Compound & Symmetry & Case & Method & Result \\
\hline
NiCa & R-3m & (0001) slab & r2SCAN & adsorption energy of H by r2SCAN -0.609 eV; adsorption energy of CO by r2SCAN -0.94 eV; adsorption energy of H less that of CO by r2SCAN 0.33 eV \\
TaScN2 & P6_3/mmc & (10-10) slab & r2SCAN & adsorption energy of H by r2SCAN -1.05 eV \\
ThCr2Si2-type Co2LaP2 & - & (001) slab & r2SCAN & adsorption energy of H by r2SCAN -0.61 eV; adsorption energy of CH3 by r2SCAN 0.02 eV; adsorption energy of H less that of CH3 by r2SCAN -0.63 eV \\
Sn2CuAs3 & Cc & (010) slab & r2SCAN & adsorption energy of H by r2SCAN -0.27 eV; adsorption energy of CH3 by r2SCAN 0.22 eV; adsorption energy of H less that of CH3 by r2SCAN -0.49 eV \\
harmunite (monocalcium ferrite) & - & (201) slab, slab: large & r2SCAN & adsorption energy of H by r2SCAN -1.259 eV \\
YNi2 & Fd-3m & (100) surface & r2SCAN & adsorption energy of H by r2SCAN -0.92 eV; adsorption energy of N by r2SCAN -2.41 eV; adsorption energy of H less that of N by r2SCAN 1.48 eV \\
GaCu6O8 & Fm-3m & (111) slab & r2SCAN & adsorption energy of H by r2SCAN -1.77 eV; adsorption energy of CH3 by r2SCAN -0.47 eV; adsorption energy of H less that of CH3 by r2SCAN -1.30 eV \\
Pr2MoC2 & P42/mnm & (001) surface & r2SCAN & adsorption energy of H by r2SCAN -0.89 eV \\
full-Heusler VMn2Si & - & (110) slab, slab: large & r2SCAN & adsorption energy of H by r2SCAN -1.048 eV \\
FeB-type hafnium monosilicide & - & (210) slab & r2SCAN & adsorption energy of H by r2SCAN -0.20 eV \\
FeYSi2 & Cmcm & (010) slab, slab: large & r2SCAN & adsorption energy of H by r2SCAN -0.22 eV; adsorption energy of N by r2SCAN -1.39 eV; adsorption energy of H less that of N by r2SCAN 1.17 eV \\